First-principles data

alpha-quartz SiO₂, Zr-Li pair (Zr(Si)–Liᵢ), overall spin moment 1 μB when the defect charge is 0, 0 μB when it is -1
functional: r2SCAN
remark: one vibration describes it poorly; from an extrapolated curve; such barriers missed their lab check, and real ones can be far lower
classical electron capture barrier at charge 0 from the configuration coordinate diagram: 1.09 eV
non-radiative electron-capture barrier by Marcus theory, starting from charge state 0: 0.26 eV
Marcus barrier for valence-band hole capture by the -1 charge state: 0.54 eV

HfZrO4 (Pc), Zn on Hf's site, net spin 0 μB at charge 0 and 1 μB at charge -1
functional: HSE06
remark: one charge is never the lowest (negative U); one vibration describes it poorly; from an extrapolated curve; such barriers missed their lab check, and real ones can be far lower
classical electron capture barrier at charge 0 from the configuration coordinate diagram: 0.03 eV
non-radiative electron-capture barrier by Marcus theory, starting from charge state 0: 0.00 eV

4H-SiC (P6₃mc), Fe on the Si site, hexagonal Si site, spin moment 3 μB in charge state +1 and 4 μB in charge state 0
functional: DD-r2SCAN
remark: the spin is unsure; from an extrapolated curve; such barriers missed their lab check, and real ones can be far lower
classical barrier to hole trapping by the defect in charge state 0, from configuration-coordinate curves: 0.11 eV

alpha-Al2O3 (R-3c), Bi on Al's site, net spin 1 μB at charge +1 and 0 μB at charge 0
functional: HSE06
remark: such barriers missed their lab check, and real ones can be far lower
classical barrier to hole trapping by the defect in charge state 0, from configuration-coordinate curves: 0.73 eV
Marcus barrier for valence-band hole capture by the 0 charge state: 0.53 eV

Si, Zn-Cu pair (Zn(Si)–Cuᵢ), overall spin moment 1 μB when the defect charge is 0, 0 μB when it is -1
functional: HSE06
remark: the carrier changes its orbital on the way; such barriers missed their lab check, and real ones can be far lower
classical electron capture barrier at charge 0 from the configuration coordinate diagram: 1.08 eV
non-radiative electron-capture barrier by Marcus theory, starting from charge state 0: 0.98 eV
Marcus barrier for valence-band hole capture by the -1 charge state: 0.14 eV

GaN, As-vacancy pair (As(N)–V(N)), overall spin moment 1 μB when the defect charge is +2, 0 μB when it is +1
functional: r2SCAN
remark: one charge is never the lowest (negative U); one charge would lose its carrier to a band; from an extrapolated curve; such barriers missed their lab check, and real ones can be far lower
classical electron capture barrier at charge +2 from the configuration coordinate diagram: 0.94 eV
non-radiative electron-capture barrier by Marcus theory, starting from charge state +2: 1.49 eV
Marcus barrier for valence-band hole capture by the +1 charge state: 0.18 eV